First-principles data

Compound, Symmetry, Theory, Result
LiBaBiS3, P21/m, r2SCAN+rVV10, conduction-band effective mass along b 0.19 m0; electron effective mass in a direction tilted 3 degrees from the a axis 0.64 m0; electron mass 3° off the ab-plane normal 9.1 m0
RbKRhF6, P3m1, r2SCAN, electron effective mass in the ab plane 13 m0
Ag3 F2 O1, C2/m, r2SCAN, electron m* at 5° relative to [101] 0.59 m0; electron m* at 4° relative to [10−1] 1.3 m0; conduction-band effective mass along b 1.8 m0
Br2 Na5 S4 Ta1, Amm2, r2SCAN+rVV10, conduction-band effective mass along b 1.1 m0; electron effective mass along the c axis 1.2 m0; electron m* (∥ a) 14 m0
MgBr2·9H2O, C2/c, r2SCAN+rVV10, conduction-band effective mass along b 0.44 m0; electron effective mass perpendicular to the bc plane 0.44 m0; electron effective mass along the c axis 0.45 m0
Br8 Fe2 Li1 Tl1, C2/m, r2SCAN+U+rVV10, electron m* (∥ a) 18 m0; conduction-band effective mass along b 26 m0
Al4 Ba1 Eu1 O8, P-31m, r2SCAN, electron effective mass in the ab plane 0.42 m0; electron effective mass along the c axis 0.41 m0
BaNd2ZnS5, I4/mcm, r2SCAN, electron effective mass in the ab plane 0.38 m0; electron effective mass along the c axis 1.2 m0
Ba6Bi2PN, P21/c, r2SCAN+rVV10, electron mass 6° off the ab-plane normal 0.52 m0; conduction-band effective mass along b 0.56 m0; electron effective mass in a direction tilted 6 degrees from the a axis 1.2 m0
Ag1 In1 S4 Te1, Imma, r2SCAN, conduction-band effective mass along b 0.17 m0; electron effective mass along the c axis 0.42 m0; electron m* (∥ a) 0.48 m0
La3FeO6, Cmc21, r2SCAN+U, electron m* (∥ a) 6.7 m0; conduction-band effective mass along b 9.0 m0; electron effective mass along the c axis 11 m0
Cu2 Mg1 O4, Cmcm, r2SCAN, electron m* (∥ a) 0.78 m0; conduction-band effective mass along b 1.9 m0; electron effective mass along the c axis 2.1 m0